Simulation summary

According to r2SCAN meta-GGA, τ-MnAl (P4/mmm) has a largest atomic moment of 3.17 μB, a magnetisation of 0.00 T, a size of the spin polarisation at Fermi level of 0.00 % and a lead of parallel spins over the best other order of -47 meV per magnetic atom. In experiments on MnAl (L1_0, P4/mmm), the saturation magnetisation is 0.704 T (298 K). In experiments on MnAl (τ, P4/mmm), the ordered moment is 1.94 μB (for Mn).

According to r²SCAN+rVV10, tetragonal ordered Hg0.5Cd0.5Te (I-42d, tetragonal) (temperature: 300) has a lattice thermal conductivity along c at 300 K by the Boltzmann equation in r2SCAN of 0.64 W/(m K).

At the r2SCAN meta-GGA level, the tetragonal ordered Ge0.25Si0.75C (1 1 0) surface (P-4m2, tetragonal) shows a surface energy of 3.1 J/m².

According to r2SCAN meta-GGA, the (001) surface of Hf2NbAl (Cmcm) has a surface energy of 2.1 J/m².

According to r2SCAN meta-GGA, the (100) surface of Y3S4 (I4/mmm) has a work function of 3.0 eV.

At the r2SCAN meta-GGA level, orthorhombic MgBeSiO4 (Pnma, orthorhombic) shows an electronic permittivity by r2SCAN of 2.91.

According to DFT (PBEsol), rhombohedral Sr2Y3N4 (strontium yttrium nitride) (R-3m, rhombohedral) has a volume of 18 Å³ per atom.

At the HSE06 hybrid DFT level, orthorhombic Hf11Zr7N24 (hafnium zirconium nitride) (Amm2, orthorhombic) shows a calculated band gap of 0.7 eV.

According to GW (G0W0@r²SCAN), trigonal Mg(BF4)2 (magnesium tetrafluoroborate) (P-3m1, trigonal) has a calculated band gap of 14.1 eV.

According to r2SCAN meta-GGA, KNaEuNbO5 (P4/nmm) (remark: the magnetic order is undecided) has a largest atomic moment of 6.04 μB, a magnetisation of 0.53 T and a lead of parallel spins over the best other order of -4 meV per magnetic atom.

At the Boltzmann equation in r²SCAN level, Ga7BN8 (Cm) shows a ratio of the best direction's lattice thermal conductivity to the worst's at 300 K by the Boltzmann equation in r2SCAN of 1.15, a lattice thermal conductivity in its worst direction at 300 K by the Boltzmann equation in r2SCAN of 45.87 W/(m K), a mean width of the phonons, as a share of their frequency, at 300 K by the Boltzmann equation in r2SCAN of 0.52 %, a mean lattice thermal conductivity at 300 K by the Boltzmann equation in r2SCAN of 49.17 W/(m K) and a mean lattice thermal conductivity in r2SCAN at 300 K in grains of 20 nm of 8.1 W/(m K).

At the r²SCAN+rVV10 level, orthorhombic CsSrAsSe4 (Pnma, orthorhombic) shows a volume of 33 Å³ per atom.

At the r2SCAN meta-GGA level, the (2 1 1) facet of cubic Th3N4 (thorium(IV) nitride) (I-43d, cubic) shows a surface energy of 1.3 J/m².

According to r²SCAN+rVV10 with the gap of HSE06, with independent particles, tetragonal SbOF (antimony(III) oxyfluoride) (P4/nmm, tetragonal) has a film's extinction coefficient k at 193 nm of 0.83 and a film's refractive index n at 193 nm of 2.44.

At the r²SCAN+rVV10 level, orthorhombic Pd2S3 (palladium sulfide) (Pmmn, orthorhombic) shows a volume of 21 Å³ per atom.

At the r2SCAN meta-GGA level, tetragonal GaGe2 (gallium germanide) (I4_1/amd, tetragonal) shows a shear modulus of 23 GPa and a Young's modulus of 62 GPa.

According to full matrix elements in PBEsol, on HSE06's bands, rhombohedral KRhTe2 (potassium rhodium telluride) (R-3m, rhombohedral) (carriers: electrons) has an electron mobility from full matrix elements of 810 cm²/(V s).

At the HSE06 hybrid DFT level, tetragonal LiGa2SbTe2 (I-4m2, tetragonal) shows a calculated band gap of 1.1 eV.

At the HSE06 hybrid DFT level, orthorhombic As2Te5 (Fdd2, orthorhombic) shows a calculated band gap of 1.4 eV.

At the G0W0@r²SCAN, with spin-orbit coupling where it matters, at 300 K level, rhombohedral Ge2O3 (R-3c, rhombohedral) shows a density-of-states mass of the holes by G0W0 of 0.55 mₑ.

According to AMSET without the carriers' screening of phonons (r²SCAN's bands fitted to HSE06's, with spin-orbit coupling), rhombohedral TlInSe2 (thallium indium diselenide) (R3m, rhombohedral) (temperature: 300, bands: hse06, carriers: electrons, doping: 19) has a Seebeck coefficient with 10¹⁹ electrons per cm³ at 300 K by AMSET of -235 μV/K, a peak power factor with electrons at 300 K by AMSET of 13.2 μW/(cm K²), a peak power factor with electrons at 300 K by AMSET along the best axis of 16.2 μW/(cm K²), a ratio of the best axis's peak power factor with electrons at 300 K by AMSET to the worst axis's at that doping of 1.4 and a peak figure of merit with electrons at 300 K for an assumed lattice of 0.24.

At the r2SCAN meta-GGA level, Hf3NbB2BiS (P3m1) shows a density of 10.86 g/cm³, an energy above competing phases of 82 meV/atom, a cohesive energy of 6.26 eV/atom and a states at Fermi level of 0.49 per eV per atom.

At the HSEsol level, orthorhombic ordered Mg0.25Cd0.75Te (Amm2, orthorhombic) shows a volume of 34 Å³ per atom.

At the r2SCAN meta-GGA level, hexagonal Mn2Si (manganese silicide) (P6_3/mmc, hexagonal) shows a ratio of the second-greatest to the greatest of the three principal plasma energies of 1, a share of sunlight that a flat surface absorbs of 44 %, a transmittance of daylight through a film 10 nm thick of 27 %, a plasmonic quality −ε1/ε2 at 633 nm of 0.01, a reflectance at 633 nm of 52 % and a contrast of the reflectance between polarisations at 633 nm of 3 points.

According to DFT (PBEsol), CaCeP2 (I41/amd) has an energy to lift an f electron into the empty bands, in the Hubbard-I limit of 0.8 eV.

At the r²SCAN+rVV10 level, MgBe3Se4 (P-43m) shows a density of 3.97 g/cm³, an energy above competing phases of 82 meV/atom and a cohesive energy of 4.03 eV/atom.

According to r2SCAN meta-GGA, the (0 0 1) facet of monoclinic LaInBi2 intermetallic (P2_1/m, monoclinic) has a surface energy of 0.6 J/m².

According to r2SCAN meta-GGA, rhombohedral Bi2MnTiO6 (bismuth manganese titanium oxide) (R3, rhombohedral) has a bulk modulus of 94 GPa.

At the r2SCAN meta-GGA level, rhombohedral NaBe6Al4SbO15 (R3m, rhombohedral) shows a bulk modulus of 185 GPa.

At the perturbation theory (r²SCAN) level, orthorhombic AgGaTeS (Pna2_1, orthorhombic) (temperature: 900, bands: hse06, carriers: electrons, doping: 19) shows an electronic permittivity, as AMSET was given it of 8.0.

According to r²SCAN+rVV10, the rhombohedral Ba2SnSbN (01-15) surface (R3m, rhombohedral) (remark: may be polar) has a surface energy of 0.5 J/m².

At the r²SCAN+rVV10 level, chalcopyrite BeGeAs2 (temperature: 300) shows a lattice thermal conductivity along c at 300 K by the Boltzmann equation in r2SCAN of 45.99 W/(m K).